compound; symmetry; system; functional; remark; result
Ge3HfN8SiSn; Pm; +1.5% [100] uniaxial strain; MACE-MPA-0 (machine-learned potential); -; "energy difference ΔE with respect to the unstrained lattice 0.771 meV atom⁻¹; stress along the uniaxial loading direction (positive for tension) 1.277 GPa"
In2S6Zn3; P3m1; ε_biax = +3.6% in the (0001) plane, all other strains zero; PBE+D3; -; "energy difference ΔE with respect to the unstrained lattice 25.31 meV atom⁻¹; average in-plane normal stress (+ tensile, − compressive) 4.827 GPa"
W2MoO9; Cmmm; +1.6% uniaxial strain along [001]; PET-MAD-S 1.6 (machine-learned potential); -; "energy difference ΔE with respect to the unstrained lattice 5.756 meV atom⁻¹; stress along the uniaxial loading direction (positive for tension) 7.642 GPa"
Co2Ir; C2/c; ε_biax = -2.25% in the (001) plane, all other strains zero; MACE-MPA-0 (machine-learned potential); -; "energy difference ΔE with respect to the unstrained lattice 24.19 meV atom⁻¹; average in-plane normal stress (+ tensile, − compressive) -15.31 GPa"
tetradymite-type Sb2SeTe2; -; +2.25% [11-20] uniaxial strain; rev-vdW-DF2; -; "energy difference ΔE with respect to the unstrained lattice 2.630 meV atom⁻¹; stress along the uniaxial loading direction (positive for tension) 1.208 GPa"
Mo4TaTi; P2/m; ε_biax = +1.5% in the (001) plane, all other strains zero; PET-OMAD-S (machine-learned potential); -; "energy difference ΔE with respect to the unstrained lattice 10.09 meV atom⁻¹; average in-plane normal stress (+ tensile, − compressive) 6.706 GPa"
SiO2 (silicon dioxide); Fd-3m; -2.4% [001] uniaxial strain; PBE+D3(BJ); -; "energy difference ΔE with respect to the unstrained lattice 2.274 meV atom⁻¹; stress along the uniaxial loading direction (positive for tension) -1.647 GPa"
ordered TaGa0.5Al0.5; Pmmm; -2.25% biaxial strain parallel to (001); SevenNet-0 (machine-learned potential); doubtful: it relaxed to a cell whose proportions differ from the given one's by over 8%; "energy difference ΔE with respect to the unstrained lattice 4.100 meV atom⁻¹; average in-plane normal stress (+ tensile, − compressive) -1.347 GPa"
RhNiAl2; P4/mmm; -1.2% uniaxial strain along [001]; MACE-MPA-0 (machine-learned potential); -; "energy difference ΔE with respect to the unstrained lattice 1.010 meV atom⁻¹; stress along the uniaxial loading direction (positive for tension) -2.136 GPa"
ordered Mg0.5Zn0.5O; P3m1; +1.2% biaxial strain parallel to (0001); MACE-MPA-0+D3(BJ) (machine-learned potential); -; "energy difference ΔE with respect to the unstrained lattice 2.136 meV atom⁻¹; average in-plane normal stress (+ tensile, − compressive) 2.315 GPa"
CsLuC2O6; C2/c; -1% uniaxial strain along [100]; DFT-PBEsol; -; "energy difference ΔE with respect to the unstrained lattice 0.229 meV atom⁻¹; stress along the uniaxial loading direction (positive for tension) -0.331 GPa"
CuTa; C2/m; -1% [100] uniaxial strain; ADP (force field); doubtful: it relaxed to a cell whose proportions differ from the given one's by over 8%; "energy difference ΔE with respect to the unstrained lattice 0.382 meV atom⁻¹; stress along the uniaxial loading direction (positive for tension) -0.355 GPa"
Mo2Se3Te; P3m1; -1.2% biaxial strain in the (0001) plane; SevenNet-0+D3(BJ) (machine-learned potential); -; "energy difference ΔE with respect to the unstrained lattice 3.836 meV atom⁻¹; average in-plane normal stress (+ tensile, − compressive) -2.461 GPa"
Au3Bi3In2Sn; P3m1; +3% biaxial strain parallel to (0001); PET-OMAD-S (machine-learned potential); -; "energy difference ΔE with respect to the unstrained lattice 4.130 meV atom⁻¹; average in-plane normal stress (+ tensile, − compressive) 0.781 GPa"
zinc-blende SiGe; F-43m; +2.4% biaxial strain in the (110) plane; PBE+rVV10L; -; "energy difference ΔE with respect to the unstrained lattice 13.34 meV atom⁻¹; average in-plane normal stress (+ tensile, − compressive) 3.947 GPa"
Ta2O5 (tantalum(V) oxide); C2/m; +1% biaxial strain parallel to (100); PET-OMat-S (machine-learned potential); -; "energy difference ΔE with respect to the unstrained lattice 1.661 meV atom⁻¹; average in-plane normal stress (+ tensile, − compressive) 1.350 GPa"
TiO2 (titania); Fd-3m; +0.75% biaxial strain parallel to (001); PET-OMAD-S (machine-learned potential); -; "energy difference ΔE with respect to the unstrained lattice 0.517 meV atom⁻¹; average in-plane normal stress (+ tensile, − compressive) 0.453 GPa"
Ga4TeSeS2; P3m1; +1.6% biaxial strain in the (0001) plane; PBE+D3(BJ); -; "energy difference ΔE with respect to the unstrained lattice 3.900 meV atom⁻¹; average in-plane normal stress (+ tensile, − compressive) 1.657 GPa"
MoN2Ta; Imm2; -1.2% [010] uniaxial strain; PET-OMAD-S (machine-learned potential); -; "energy difference ΔE with respect to the unstrained lattice 2.514 meV atom⁻¹; stress along the uniaxial loading direction (positive for tension) -6.516 GPa"
Cu2LiNaO4; P-1; +0.5% biaxial strain parallel to (010); DFT-PBE; -; "energy difference ΔE with respect to the unstrained lattice 0.101 meV atom⁻¹; average in-plane normal stress (+ tensile, − compressive) 0.567 GPa"
Ge9Si7; Pm; -1.2% biaxial strain in the (100) plane; Tersoff (force field); -; "energy difference ΔE with respect to the unstrained lattice 3.618 meV atom⁻¹; average in-plane normal stress (+ tensile, − compressive) -2.288 GPa"
MgPb2S2Se; Immm; -2.4% biaxial strain parallel to (001); revPBE; -; "energy difference ΔE with respect to the unstrained lattice 9.302 meV atom⁻¹; average in-plane normal stress (+ tensile, − compressive) -2.470 GPa"
MoSi6W2; C222; ε_biax = +1.6% in the (100) plane, all other strains zero; PET-MAD-S 1.6 (machine-learned potential); -; "energy difference ΔE with respect to the unstrained lattice 9.988 meV atom⁻¹; average in-plane normal stress (+ tensile, − compressive) 7.397 GPa"
Bi6NaY; P4/mmm; -3% biaxial strain parallel to (001); PET-OMAD-S (machine-learned potential); -; "energy difference ΔE with respect to the unstrained lattice 6.226 meV atom⁻¹; average in-plane normal stress (+ tensile, − compressive) -1.173 GPa"
baddeleyite-type hafnium dioxide; -; -2% biaxial strain parallel to (001); PET-OMat-S (machine-learned potential); -; "energy difference ΔE with respect to the unstrained lattice 12.08 meV atom⁻¹; average in-plane normal stress (+ tensile, − compressive) -8.209 GPa"
ScGe2SbTe5; P3m1; -3% biaxial strain in the (0001) plane; rev-vdW-DF2; -; "energy difference ΔE with respect to the unstrained lattice 14.56 meV atom⁻¹; average in-plane normal stress (+ tensile, − compressive) -2.731 GPa"
CuAu-I Ga0.5Al0.5As; -; -1% biaxial strain parallel to (001); PET-OMat-S (machine-learned potential); -; "energy difference ΔE with respect to the unstrained lattice 1.570 meV atom⁻¹; average in-plane normal stress (+ tensile, − compressive) -1.073 GPa"
AgCs3O; P6_3/mmc; ε_biax = -3% in the (10-10) plane, all other strains zero; DFT (LDA); -; "energy difference ΔE with respect to the unstrained lattice 7.687 meV atom⁻¹; average in-plane normal stress (+ tensile, − compressive) -1.270 GPa"
Si; C2/m; +2.4% uniaxial strain along [100]; PET-MAD-S 1.6 (machine-learned potential); -; "energy difference ΔE with respect to the unstrained lattice 4.552 meV atom⁻¹; stress along the uniaxial loading direction (positive for tension) 2.884 GPa"
scheelite-type zirconium orthosilicate; -; +0.5% biaxial strain parallel to (001); SevenNet-0+D3(BJ) (machine-learned potential); -; "energy difference ΔE with respect to the unstrained lattice 0.660 meV atom⁻¹; average in-plane normal stress (+ tensile, − compressive) 2.112 GPa"
MgZnGeO4; I212121; +1.2% uniaxial strain along [010]; MACE-MPA-0 (machine-learned potential); -; "energy difference ΔE with respect to the unstrained lattice 0.277 meV atom⁻¹; stress along the uniaxial loading direction (positive for tension) 0.626 GPa"
ZrVC2; C2/m; +1.6% uniaxial strain along [100], other dimensions held; PET-OMat-S (machine-learned potential); -; "energy difference ΔE with respect to the unstrained lattice 3.762 meV atom⁻¹; stress along the uniaxial loading direction (positive for tension) 6.771 GPa"